We ran r²SCAN on HSE06 geometries on Cr at the In position (Cr(In)) in c-indium oxide (charge 0, spin 3/2, on the In site with 6 O at a mean 2.18 Å, about S6 symmetry, nucleus: Cr with 6 O at 2.05 Å, part of the defect and with the most spin) (remark: transition-metal guests' couplings missed their lab check; the orbital term is left out, and may be large; in a test radical the isotropic part was over 25% off the all-electron value) and found that its A_iso(⁵³Cr) is 26.7 MHz and its axial part (A∥ − A_iso)/2 of the ⁵³Cr hyperfine tensor is -1.25 MHz.